DFT results

Crystal & Space group & Method & Result \\
\hline
Co$_{12}$Zr$_2$Si$_7$ & P$\bar{6}$ & r²SCAN & shear modulus G 98.0 GPa; tensile modulus 254 GPa; transverse contraction ratio 0.29; volumetric mass density 7.20 g cm⁻³; bulk modulus B 206 GPa; A^U 0.27 \\
Mg$_8$Sc & I4/mmm & r²SCAN & g(E$_F$) 0.49 per eV per atom \\
HfK$_2$Se$_3$ & C2/m & r2SCAN+rVV10 & volume per atom 27.8 Å3/atom \\
Na2US3 & C2/m & r²SCAN & net spin moment 0.33 μB/atom \\
AgKCsSb & P2$_1$/m & r2SCAN+rVV10 & single-crystal elastic constant C11 33.0 GPa; single-crystal elastic constant C12 9.3 GPa; single-crystal elastic constant C13 15.9 GPa; single-crystal elastic constant C22 30.9 GPa; single-crystal elastic constant C23 18.0 GPa; single-crystal elastic constant C33 27.4 GPa \\
Cr$_2$MoSi & P4$_2$/mmc & r²SCAN & net spin moment 0.00 μB/atom \\
ordered Mg$_{0.5}$Zn$_{0.5}$In$_7$ & P4/mmm & r²SCAN & absorptive part of the interband relative permittivity at 0.5 eV 197; absorptive part of the interband relative permittivity at 0.75 eV 91; absorptive part of the interband relative permittivity at 1 eV 57; absorptive part of the interband relative permittivity at 1.25 eV 56; absorptive part of the interband relative permittivity at 1.5 eV 33; absorptive part of the interband relative permittivity at 2 eV 13 \\
Zr2MnFe3 & P63/mmc & r²SCAN & d$_{NN}$(Fe–Fe) 2.49 Å; Mn–Fe nearest-neighbor distance 2.56 Å; Zr–Mn nearest-neighbor distance 2.94 Å \\